First-principles data

- triclinic HAsO$_{3}$ (P$\bar{1}$): r2SCAN+rVV10 net magnetic moment 0.00 μB per atom
- hexagonal CsAg$_{2}$H$_{3}$ (P6/mmm): r²SCAN volume 20.6 Å³ per atom